Computed values

non-crystalline InGaZnO4, Zn atom (bonded to 5 O at 1.93 to 2.25 Å), quenched, defect-free, sample ID 5; r2SCAN with semicore states (remark: such values missed their lab check; a learned potential made the glass); quadrupole coupling C_Q of ⁶⁷Zn -13.4 MHz
amorphous In-Ga-Zn-O (In:Ga:Zn = 1:1:4), Zn atom (bonded to 5 O; 3.75 Å from the defect) at an O vacancy holding two H (charge +2; as one H on metal and a hydroxyl; the missing O was bonded to 2 Ga and 1 Zn; nearest metals Ga at 1.8 Å, Zn at 1.9 Å, Ga at 2.0 Å, Ga at 3.2 Å and Ga at 3.4 Å); HSE06 on r2SCAN geometries (remark: such values missed their lab check; a learned potential made the glass); quadrupole coupling C_Q of ⁶⁷Zn 16.0 MHz
non-crystalline Ga-Zn oxide of metal composition Ga:Zn = 1:2, Zn atom (bonded to 4 O; 2.96 Å from the defect) at an O vacancy holding one H (charge -1; as H on metal; the missing O was bonded to 1 Ga and 3 Zn; nearest metals Zn at 1.5 Å, Zn at 1.6 Å, Zn at 1.8 Å, Zn at 2.0 Å and Zn at 3.3 Å); HSE06 on r2SCAN geometries (remark: such values missed their lab check; a learned potential made the glass; metals trap two of the electrons, and in HSE06 such forms are almost never as stable as charge +1); quadrupole coupling C_Q of ⁶⁷Zn 20.8 MHz
amorphous In-Ga-Zn-O (In:Ga:Zn = 5:1:6), Zn atom (bonded to 4 O at 1.89 to 2.12 Å), quenched, defect-free, sample ID 4; r2SCAN with semicore states (remark: such values missed their lab check; a learned potential made the glass); quadrupole coupling C_Q of ⁶⁷Zn -29.8 MHz
non-crystalline In-Zn oxide of metal composition In:Zn = 1:3, Zn atom (bonded to 3 O; to 4 O without the defect; 2.70 Å from the defect) at interstitial H (charge -1; as a hydroxyl; nearest metals Zn at 2.3 Å, Zn at 2.4 Å, In at 2.7 Å, Zn at 2.7 Å and Zn at 2.8 Å); LAK on r2SCAN geometries (remark: such values missed their lab check; a learned potential made the glass; it may ionize in a larger cell; metals trap two of the electrons, and in HSE06 such forms are almost never as stable as charge +1); quadrupole coupling C_Q of ⁶⁷Zn 23.5 MHz
non-crystalline Ga-Zn oxide of metal composition Ga:Zn = 1:5, Zn atom (bonded to 5 O; to 4 O without the defect; 2.55 Å from the defect) at interstitial H (charge -1; as a hydroxyl; nearest metals Zn at 2.2 Å, Ga at 2.3 Å, Zn at 2.5 Å, Zn at 2.6 Å and Zn at 2.7 Å); r²SCAN (remark: such values missed their lab check; a learned potential made the glass; metals trap two of the electrons, and in HSE06 such forms are almost never as stable as charge +1; includes a lasting rearrangement of the glass); quadrupole coupling C_Q of ⁶⁷Zn 22.8 MHz; field-gradient asymmetry η 0.53
non-crystalline In-Zn oxide of metal composition In:Zn = 1:1, Zn atom (bonded to 4 O; 2.87 Å from the defect) at an O vacancy (charge +2; the missing O was bonded to 2 In and 1 Zn; nearest metals In at 2.1 Å, Zn at 2.2 Å, In at 2.3 Å, Zn at 2.9 Å and In at 2.9 Å); LAK on r2SCAN geometries (remark: such values missed their lab check; a learned potential made the glass); quadrupole coupling C_Q of ⁶⁷Zn 17.6 MHz
non-crystalline In-Zn oxide of metal composition In:Zn = 2:1, Zn atom (bonded to 4 O; 3.68 Å from the defect) at an O vacancy holding one H (charge +1; as H on metal; the missing O was bonded to 3 In; nearest metals In at 1.8 Å, In at 2.1 Å, In at 3.5 Å, In at 3.6 Å and In at 3.6 Å); LAK on r2SCAN geometries (remark: such values missed their lab check; a learned potential made the glass; includes a lasting rearrangement of the glass; the sign means little, as η is near 1); quadrupole coupling C_Q of ⁶⁷Zn 21.3 MHz
amorphous Ga-Zn oxide (Ga:Zn = 5:1), Zn atom (bonded to 5 O at 2.05 to 2.11 Å), defect-free, quenched sample 2; LAK on r2SCAN geometries (remark: such values missed their lab check; a learned potential made the glass); quadrupole coupling C_Q of ⁶⁷Zn 12.4 MHz
amorphous In-Ga-Zn-O (In:Ga:Zn = 1:1:2), Zn atom (bonded to 4 O; 3.30 Å from the defect) at an O vacancy holding one H (charge -1; as H on metal; the missing O was bonded to 2 In and 2 Zn; nearest metals In at 1.7 Å, Zn at 1.9 Å, Zn at 2.0 Å, Zn at 2.6 Å and Zn at 3.3 Å); HSE06 on r2SCAN geometries (remark: such values missed their lab check; a learned potential made the glass; it may ionize in a larger cell; metals trap two of the electrons, and in HSE06 such forms are almost never as stable as charge +1; includes a lasting rearrangement of the glass); quadrupole coupling C_Q of ⁶⁷Zn -9.3 MHz
amorphous In-Ga-Zn-O (In:Ga:Zn = 2:1:1), Zn atom (neighbours O at 1.88, 2.04, 2.18 and 2.21 Å; H at 1.93 Å; nearest metal Ga at 2.85 Å; 1.93 Å from the defect) at an O vacancy holding one H (charge +1; as H on metal; the missing O was bonded to 2 In and 2 Zn; nearest metals Zn at 2.0 Å, In at 2.2 Å, In at 2.2 Å, Zn at 2.5 Å and Zn at 3.5 Å); LAK on r2SCAN geometries (remark: such values missed their lab check; a learned potential made the glass; the sign means little, as η is near 1); quadrupole coupling C_Q of ⁶⁷Zn -32.4 MHz; field-gradient asymmetry η 0.90
amorphous In-Ga-Zn-O (In:Ga:Zn = 4:2:3), Zn atom (bonded to 5 O; 3.50 Å from the defect) at an O vacancy holding one H (charge +1; as H on metal; the missing O was bonded to 1 In, 1 Ga and 1 Zn; nearest metals Ga at 1.9 Å, Zn at 2.3 Å, In at 2.6 Å, Zn at 3.0 Å and In at 3.5 Å); LAK on r2SCAN geometries (remark: such values missed their lab check; a learned potential made the glass); quadrupole coupling C_Q of ⁶⁷Zn -8.9 MHz
amorphous In-Ga-Zn oxide (In:Ga:Zn = 1:3:6), Zn atom (bonded to 5 O; 2.45 Å from the defect) at interstitial H (charge -1; as a hydroxyl; nearest metals Zn at 2.5 Å, Zn at 2.6 Å, Zn at 2.7 Å, Ga at 2.8 Å and Ga at 2.8 Å); HSE06 on r2SCAN geometries (remark: such values missed their lab check; a learned potential made the glass; metals trap two of the electrons, and in HSE06 such forms are almost never as stable as charge +1); quadrupole coupling C_Q of ⁶⁷Zn 11.8 MHz